First-principles data

| crystal | space group | system | theory | remark | result |
|---|---|---|---|---|---|
| Fe5Co intermetallic | P-3m1 | (11-20)-oriented surface, t_film = 7.9 Å | DFT-PBEsol | - | D(E) averaged from about 0.2 eV below to about 0.2 eV above E_F 0.899 states/eV per atom; spin polarization ratio near the Fermi energy -13.50 %; largest single-site spin moment (m_max) 2.692 μB |
| ScZr3Ru4 | R-3m | (10-10) surface, 5.3 Å film | DFT (r2SCAN) | - | D(E) averaged from about 0.2 eV below to about 0.2 eV above E_F 0.832 states/eV per atom |
| TaSn2 intermetallic | Fddd | (010)-oriented surface, t_film = 7.3 Å | hybrid DFT (HSE06) | - | D(E) averaged from about 0.2 eV below to about 0.2 eV above E_F 0.393 states/eV per atom |
| Hf2RuRh intermetallic | Fm-3m | - | hybrid DFT (HSE06) | - | D(E) averaged from about 0.2 eV below to about 0.2 eV above E_F 0.666 states/eV per atom; Fermi-surface average of v_F 4.893 10⁵ m/s |
| TiVMo2N4 (titanium vanadium molybdenum nitride) | P3m1 | (11-20)-oriented surface, t_film = 7.0 Å | r²SCAN+SOC | - | D(E) averaged from about 0.2 eV below to about 0.2 eV above E_F 0.468 states/eV per atom |
| Ir8Pt intermetallic | I4/mmm | (101)-oriented surface, t_film = 13.9 Å | DFT (r2SCAN) | - | D(E) averaged from about 0.2 eV below to about 0.2 eV above E_F 1.115 states/eV per atom |
| PuCoC2 (plutonium cobalt carbide) | Amm2 | - | r²SCAN+SOC | - | D(E) averaged from about 0.2 eV below to about 0.2 eV above E_F 0.628 states/eV per atom; largest single-site spin moment (m_max) 4.600 μB; highest atom-resolved orbital moment m_L in absolute value 1.555 μB |
| AgAuPdSn intermetallic | P3m1 | - | r²SCAN+D3(BJ)+SOC | - | D(E) averaged from about 0.2 eV below to about 0.2 eV above E_F 0.313 states/eV per atom; Fermi-surface average of v_F 7.423 10⁵ m/s |
| Mg2Sc2Co intermetallic | I4/mmm | (101)-oriented surface, t_film = 12.3 Å | hybrid DFT (HSE06) | - | D(E) averaged from about 0.2 eV below to about 0.2 eV above E_F 0.434 states/eV per atom; spin polarization ratio near the Fermi energy 22.22 %; largest single-site spin moment (m_max) 1.693 μB |
| NiSn3 | P63/m | (0001) surface, 7.9 Å film | DFT (r2SCAN) | doubtful | D(E) averaged from about 0.2 eV below to about 0.2 eV above E_F 0.543 states/eV per atom |
| Y2Pt4InAl intermetallic | - | thin (10-10)-oriented layer, ca. 8 Å thick, outermost platinum exchanged for silver | DFT-PBEsol | - | D(E) averaged from about 0.2 eV below to about 0.2 eV above E_F 0.577 states/eV per atom |
| CaNbRh2 intermetallic | P4/mmm | - | DFT (LDA) | - | D(E) averaged from about 0.2 eV below to about 0.2 eV above E_F 0.853 states/eV per atom; Fermi-surface average of v_F 2.601 10⁵ m/s |
| TaWN (tantalum tungsten nitride) | P3m1 | (11-20)-oriented surface, t_film = 6.1 Å | DFT-PBEsol | - | D(E) averaged from about 0.2 eV below to about 0.2 eV above E_F 0.465 states/eV per atom |
| SrCa3Rh intermetallic | P-1 | (001)-oriented surface, t_film = 21.1 Å | r²SCAN+SOC | - | D(E) averaged from about 0.2 eV below to about 0.2 eV above E_F 0.642 states/eV per atom |
| Ru2NiCu intermetallic | P4/mmm | (110)-oriented surface, t_film = 9.0 Å | DFT (r2SCAN) | - | D(E) averaged from about 0.2 eV below to about 0.2 eV above E_F 1.336 states/eV per atom |
| BaHfP2 | R-3m | (11-20) surface, 9.7 Å film | DFT-PBEsol | - | D(E) averaged from about 0.2 eV below to about 0.2 eV above E_F 0.290 states/eV per atom |
| CuZnTe2 (copper zinc telluride) | P3m1 | (11-20)-oriented surface, t_film = 6.2 Å | DFT (r2SCAN) | - | D(E) averaged from about 0.2 eV below to about 0.2 eV above E_F 0.738 states/eV per atom |
| Ta2Al intermetallic | I41/amd | (001)-oriented surface, t_film = 6.5 Å | DFT (r2SCAN) | - | D(E) averaged from about 0.2 eV below to about 0.2 eV above E_F 0.727 states/eV per atom |
| Pd4P (palladium phosphide) | I41/a | (110)-oriented surface, t_film = 3.6 Å | hybrid DFT (HSE06) | - | D(E) averaged from about 0.2 eV below to about 0.2 eV above E_F 0.416 states/eV per atom |
| Mg4La2PtAg intermetallic | Amm2 | (110)-oriented surface, t_film = 5.8 Å | vdW-DF2 | - | D(E) averaged from about 0.2 eV below to about 0.2 eV above E_F 0.866 states/eV per atom |
| TiTaGe (titanium tantalum germanide) | I4/mmm | - | DFT (r2SCAN) | - | D(E) averaged from about 0.2 eV below to about 0.2 eV above E_F 0.519 states/eV per atom |
| Mg3La4Ge (magnesium lanthanum germanide) | P4/mmm | (110)-oriented surface, t_film = 5.6 Å | r²SCAN+SOC | - | D(E) averaged from about 0.2 eV below to about 0.2 eV above E_F 1.081 states/eV per atom |
| Ti3Rh2Pd intermetallic | P4/mmm | (101)-oriented surface, t_film = 11.2 Å | rMS-RPBEl | - | D(E) averaged from about 0.2 eV below to about 0.2 eV above E_F 0.887 states/eV per atom |
| La4RuIr | Cmmm | (100) surface, 18.8 Å film | r²SCAN+SOC | - | D(E) averaged from about 0.2 eV below to about 0.2 eV above E_F 0.661 states/eV per atom |